compound; symmetry; theory; bulk modulus [GPa]
In2CS; P3m1; PET-OMAD-S (machine-learned potential); 69